Computed values

[BLYP] Lu₂Ge₂O₇ (lutetium pyrogermanate) in C2/m, neutral germanium vacancy defect (Vac_Ge), 33-site supercell, all Δμ = 0 relative to the elemental phases (remark: doubtful: it includes the strain energy of another functional's geometry): E_f = 10.20 eV
[DFT-PBEsol] (110) ScAgZnAl surface in F-43m, 4.5 Å thick film: work function Φ = 4.20 eV